Simulation summary

| crystal | symmetry | method | result |
|---|---|---|---|
| corundum-type Mg4Nb2O9 | - | r2SCAN + SOC | r²SCAN bandgap including SOC 4.14 eV |
| orthorhombic AuLaS2 | Pbcm | r2SCAN | compression modulus 54 GPa |